DFT results

BiAsO4 (P21/c), window: 700 1400 / r2SCAN+rVV10 / frequency of the most intense Raman mode in the 700–1400 cm⁻¹ range 843 cm-1 / Raman scattering efficiency of the strongest peak in the 700–1400 cm⁻¹ range 284.2 10⁻⁹ per cm and steradian / total Raman dS/dΩ (non-LO modes, 700–1400 cm⁻¹) 503.6 10⁻⁹ per cm and steradian / integrated intensity of the strongest Raman peak between 700 and 1400 cm⁻¹ relative to the whole spectrum 19 % / frequency of the highest optical mode at q = 0 neglecting LO–TO splitting 850 cm-1
Bi(IO3)(SO4) (P21/c, no. 14) / r2SCAN+rVV10 (remark: with a line 72% as strong at 769 cm⁻¹) / frequency of the most intense Raman mode in the 700–1400 cm⁻¹ range 707 cm-1